DFT results

At the r²SCAN+rVV10 level, the etch step (*N)2(*NH)Si(OH) + HF(g) + HF(g) → (*N)(*NH)SiF(OH) + *NH + HF(g) (HF breaking the Si-N back bond (to *N), with a second HF as the proton's relay) on OH/NH-terminated β-Si3N4(0001) (6.0 OH/nm², 6.0 NH/nm²) (1.50 nm² cell) (remark: not checked against measurements; a better way to the gas may need less; the surface is metastable, as it has a lower form) shows a desorption energy of the gaseous product of 0.59 eV.